At the vdW-DF level, Cl substituting for S (site 3 of 4) in VW2NbS8 (Pmm2) (1 in 16) (remark: doubtful: it includes the strain energy of another functional's geometry) shows an energy of substitution of 1.1 eV. At the LDA level, CoGe2Ni (Pmc21) shows a density of states within about 0.2 eV of the Fermi energy of 0.399 states/eV per atom.